Simulation summary

the reactant complex of the gas-phase ligand exchange Ni(CH2CHCH2)Cp + In(CH3)3 → Ni(CH3)Cp + In(CH2CHCH2)(CH3)2, singlet
functional: ωB97X-D3(BJ)
entropy at 298 K and 1 bar relative to the separated reactants: -197.9 J/(mol K)
total Hirshfeld charge on the first reactant's atoms: 0.16 e